PET-OMAD-S (machine-learned potential) predicts that In<sub>Au</sub> in Y<sub>5</sub>Rh<sub>2</sub>Au in Fmmm (1 out of 4) has a substitution energy E<sub>sub</sub> of 0.44 eV.
PET-OMat-S (machine-learned potential) gives Se<sub>N</sub> (site 1 of 5) in Ga<sub>8</sub>N<sub>5</sub>P<sub>3</sub> in P3m1 (1 out of 15) a substitution energy E<sub>sub</sub> of 0.10 eV.
HSE06 hybrid DFT predicts that Bi substituting for Zn in Cu2ZnSnS4 in I-4 (1 in 4) (remark: doubtful: it includes the strain energy of another functional's geometry) has a substitution energy E<sub>sub</sub> of 3.56 eV.
DFT-LDA predicts that C<sub>N</sub> in dititanium nitride (Ti<sub>2</sub>N) in P-3m1 (1 out of 9) (remark: doubtful: it includes the strain energy of another functional's geometry) has a substitution energy E<sub>sub</sub> of 2.86 eV.
DFT (PBEsol) gives Ta<sub>Zr</sub> (13-fold site) in Zr<sub>4</sub>MoIn<sub>3</sub> in P4/mmm (1 out of 16) a substitution energy E<sub>sub</sub> of 0.37 eV.
WC predicts that I substituting for Te in Cu2CdSnTe4 in I-42m (1 in 16) (remark: doubtful: it includes the strain energy of another functional's geometry) has a substitution energy E<sub>sub</sub> of -0.10 eV.
r2SCAN+rVV10 predicts that Na<sub>Cr</sub> in C11b Cr<sub>2</sub>Al in I4/mmm (1 out of 18) has a substitution energy E<sub>sub</sub> of 3.76 eV.
r2SCAN+rVV10 predicts that Al<sub>Ga</sub> (site 1 of 2) in alpha′-gallium(III) sulfide in Cc (1 out of 16) (remark: doubtful: it includes the strain energy of another functional's geometry) has a substitution energy E<sub>sub</sub> of -1.05 eV.
rev-vdW-DF2 gives As<sub>S</sub> (site 3 of 3) in Hg<sub>6</sub>S<sub>5</sub>Te in C2 (1 out of 15) a substitution energy E<sub>sub</sub> of 1.26 eV.
PET-OMat-S+D3(BJ) (machine-learned potential) predicts that S substituting for As in B4P2AsSb in Cm (1 in 4) has a substitution energy E<sub>sub</sub> of 0.58 eV.
DFT (PBEsol) predicts that Cd<sub>Ag</sub> in AgC<sub>2</sub>N<sub>2</sub>H<sub>4</sub>S in P-1 (1 out of 6) has a substitution energy E<sub>sub</sub> of 0.72 eV.
PET-OMat-S (machine-learned potential) gives Ir substituting for Co in Co2FeAl in Fm-3m (1 in 16) a substitution energy E<sub>sub</sub> of -0.22 eV.
PET-MAD-S 1.6 (machine-learned potential) gives Li<sub>Ga</sub> (site 1 of 2) in BaSrGa<sub>2</sub>Al<sub>2</sub> in P4mm (1 out of 8) a substitution energy E<sub>sub</sub> of 1.33 eV.
SevenNet-l3i5 (machine-learned potential) gives Nb<sub>Ti</sub> in TiCo<sub>2</sub>Al in P4/mmm (1 out of 8) a substitution energy E<sub>sub</sub> of 0.97 eV.
DFT (PBEsol) gives Ga substituting for In in Sc2InSe in R-3m (1 in 7) a substitution energy E<sub>sub</sub> of -0.02 eV.
HSE06 hybrid DFT predicts that S<sub>O</sub> in 2H-cuprous aluminate in P6<sub>3</sub>/mmc (1 out of 16) (remark: doubtful: it includes the strain energy of another functional's geometry) has a substitution energy E<sub>sub</sub> of 4.69 eV.